First-principles data

With HSE06+D3(BJ), we obtain for a near-interfacial O vacancy in the am-Al2O3/SnO(001) heterostructure (z = 4.9 Å into a-Al2O3 (z = 0 at interface 2), bonding neighbors: 3 Al) (remark: one site in one model; one charge is only metastable; a lower structure may be missing; this method missed its lab check) an E(+2/+1) − EV, with EV of SnO of 0.81 eV, a trap level (+2/+1) below EC of SnO of -0.56 eV, a (+2/+1) charge transition level above the VBM of amorphous Al2O3 of 4.17 eV and a (+2/+1) charge transition level below the CBM of amorphous Al2O3 of 1.27 eV.